Formula & Space group & Method & Remark & Bulk modulus [GPa] \\
\hline
Al2AsSb & R3m & PET-MAD-S 1.6 (machine-learned potential) & - & 58 \\
monoclinic Zn3CdSSe2Te & Cm & GGA-PBEsol & - & 59 \\
tetragonal Mg2ZrPt4Ge & P4/mmm & SevenNet-0 (machine-learned potential) & doubtful: the cell is unstable against strain in DFT & 160 \\
K2CaPbO4 & P2/m & HISS+SOC & - & 84 \\
GaNbO4 & F-43m & BEEF-vdW & - & 85 \\
trigonal CdHgZn2Te4 & P3m1 & Stillinger-Weber (force field) & - & 48 \\
monoclinic Sc6BiSbPS3 & C2 & PET-OMAD-S (machine-learned potential) & - & 86 \\
Cs2ZnSnTe4 & I-42m & GGA-PBEsol & - & 18 \\
Cs3Rb5Se4 & Pm & PET-OMAD-S (machine-learned potential) & - & 13 \\
tetragonal MgB2S4 & I4/m & PET-OMat-S+D3(BJ) (machine-learned potential) & - & 47 \\
cubic Ru4AlGe3 & Im-3m & GGA-PBEsol & - & 238 \\
In2NAs & P-4m2 & GGA-PBEsol & - & 84 \\
tetragonal NbVF6 & I4/mmm & HSE & - & 79 \\
orthorhombic CrPd2Zn & Fmmm & MACE-MPA-0 (machine-learned potential) & - & 146 \\
rhombohedral ordered AlP0.125As0.875 & R3m & GGA-PBEsol & - & 74 \\
rhombohedral KLi2As & R3m & GGA-PBEsol & - & 21 \\